* thortveitite (Sc2Si2O7) [C2/m], at 10 GPa: TASK median energy of optical transitions 12.18 eV
* 4H-germanium, [11-20]–[1-100] shear strain: +4.5%: MVS median energy of optical transitions 4.197 eV
* BeCu2GeS4 [I-4]: rev-vdW-DF2 median energy of optical transitions 4.576 eV
* BiSc3O6 [R-3]: TASK median energy of optical transitions 8.170 eV
* BaHfSe3 [Amm2]: DFT (PBEsol) median energy of optical transitions 2.954 eV
* Ti4Co3IrBi4 [P-43m]: DFT (PBEsol) median energy of optical transitions 2.546 eV
* SbN3 [R3]: HSE06+BSE median energy of optical transitions 3.899 eV
* 4H-stannic sulfide, -2% strain applied along the [11-20] axis: r2SCAN+D3(BJ) median energy of optical transitions 5.916 eV, energy relative to the unstrained structure 3.867 meV/atom, uniaxial tensile stress (negative in compression) -2.689 GPa
* Rb2CsYF6 [Fm-3m]: r2SCAN meta-GGA (remark: doubtful: two programs disagree under PBEsol) median energy of optical transitions 14.29 eV
* RaPtCl6 [R-3m], (0001) biaxial strain, ε = -0.75%: SG4 median energy of optical transitions 5.971 eV, energy relative to the unstrained structure 0.389 meV/atom, mean in-plane stress (negative in compression) -0.180 GPa
* RbBaP [F-43m], on the lattice of KBaP: r2SCAN meta-GGA median energy of optical transitions 3.819 eV
* Pb4O2TeSe [Amm2]: r2SCAN+rVV10 median energy of optical transitions 3.013 eV
* Al3GaO4 [C2], (001) biaxial strain, ε = +2%: r2SCAN meta-GGA median energy of optical transitions 7.176 eV, energy relative to the unstrained structure 9.570 meV/atom, mean in-plane stress (negative in compression) 5.990 GPa
* BeCd2Te3 [Cmc21]: r2SCAN meta-GGA median energy of optical transitions 4.774 eV
* N (elemental nitrogen) [P63/mmc], 1 GPa: HSE06+BSE median energy of optical transitions 12.48 eV
* Y5AgSe8 [I-4], [001]–[100] shear strain: +3.38%: r2SCAN meta-GGA median energy of optical transitions 4.668 eV, energy relative to the unstrained structure 2.177 meV/atom, τ_shear 0.857 GPa